Computed values

RPBE predicts that Ta at a Σ = 5 (001) twist boundary in bcc Mo (areal solute density 1/0.99 nm⁻²) (remark: the same calculation in r2SCAN missed its lab check) has a segregation energy from a substitutional site in bulk Mo (negative if bound) (most stable site) of -0.05 eV.
ωB97X-D3(BJ) gives the gas-phase oxidative addition Ir(acac)(cod) + HI → IrH(acac)(cod)I (acac: acetylacetonate, cod: 1,5-cyclooctadiene) a Hirshfeld charge on the Ir in the first reactant of 0.20 e, a I-H distance (reacting bond in the second reactant) of 1.61 Å, a I-H Mayer bond order (reacting bond in the second reactant) of 0.99 and a Hirshfeld charge on the I in the second reactant of -0.06 e.
transition-state theory on rev-vdW-DF2//r²SCAN+rVV10 predicts that the reaction Ru(tmm)(CO)3 → Ru(tmm)(CO)2* + CO (Ru(tmm)(CO)3 = tricarbonyl(trimethylenemethane)ruthenium) at a full inhibitor layer of bis(dimethylamino)dimethylsilane (bound by SiMe2(NMe2)2 + H* → SiC4H12N* + C2H7N; 0.7 per nm²) on methylated amorphous SiO2 (a model of SiOCH), with 2.8 Si-CH3 and 1.4 OH per nm² (1.45 nm² cell, gas at 10 Pa) (remark: not checked against measurements; from a constrained structure, not a true saddle; one patch of a glass that a learned potential made; the constraint may raise the top; the slab may have a lower form; with estimated vibrations) has a log10 of the net rate per site in s⁻¹, ignoring competing reactions (150 °C) of -28.4, a log10 of the net rate per site in s⁻¹, ignoring competing reactions (250 °C) of -23.1 and a log10 of the net rate per site in s⁻¹, ignoring competing reactions (350 °C) of -19.4.
HSE predicts that a Cu_i center in m-HfO2 (charge +2, spin 1/2, about Ci symmetry, nucleus: Hf with 7 O at 2.04 to 2.23 Å and 1 Cu at 2.55 Å, 2.55 Å from the atom with the most spin, mean of 2 alike) (remark: hardly checked against measurements for such a metal; the isotropic part lacks core polarization) has a principal ¹⁷⁷Hf hyperfine value (smallest in size) of -4.99 MHz, a principal ¹⁷⁷Hf hyperfine value (middle in size) of -5.36 MHz and a principal ¹⁷⁷Hf hyperfine value (largest in size) of -6.12 MHz.